Within r²SCAN+rVV10, Pb2HfZrO6 [P4/mmm] (remark: doubtful) is found to have an electron band mass of 0.28 m0.
Within MACE-MPA-0 (machine-learned potential), hexagonal AgK5S3 [P-62m, no. 189] (+1.5% (0001) biaxial strain) is found to have a V/N of 34.1 Å3/atom.
hexagonal LaRu3Si2 [P6/mmm, no. 191] was studied in DFT-PBEsol, where its ΔEf equals -0.63 eV per atom.
Within DFT-r2SCAN, MoO3 [Pna21] (remark: doubtful) is found to have a directionally averaged hole effective mass (harmonic mean) of 3.436 m0.
Sn3Si [P3m1] (-2.25% uniaxial strain along [0001]) was studied in DFT-PBEsol, where its calculated band gap equals 0.00 eV.
GeO3Zn ilmenite was studied in GLLB-SC, where its calculated band gap equals 4.04 eV.
monoclinic MoS6Te2W3 [Pm, no. 6] (+1.5% (001) biaxial strain) was studied in PBE+D3(BJ), where its calculated minimum vertical band gap equals 1.286 eV.
Within DFT-PBEsol, monoclinic As5Ga8In2Sb5 [Cm, no. 8] (-1% (001) biaxial strain) (remark: doubtful) is found to have an elastic strain energy of 1.771 meV per atom.
tetragonal AgAl3 [P4/mmm, no. 123] (-3% (001) biaxial strain) was studied in DFT (LDA), where its elastic strain energy equals 19.51 meV per atom and its average of the two in-plane principal stresses (tension taken as positive) equals -7.108 GPa.
alpha-W was studied in EAM (force field), where its K0 equals 308 GPa. Experiment gives it a bulk modulus of 323.2 GPa (bcc).
HfCrC2 [R-3m] was studied in MACE-MPA-0 (machine-learned potential), where its C44 equals 200.6 GPa, its νH equals 0.250, its vL (polycrystal) equals 6.808 km s⁻¹, its polycrystalline shear wave velocity equals 3.929 km s⁻¹ and its θD from elastic constants equals 599.5 K.
Within GW (G0W0@PBEsol), rhombohedral Al2CS [R3m, no. 160] is found to have a calculated minimum vertical band gap of 2.733 eV.